Simulation summary

Crystal; Space group; Method; Formation energy per atom [eV atom⁻¹]
rhombohedral Au4Ag3In3Sn2; R3m, rhombohedral; DFT-PBEsol; -0.09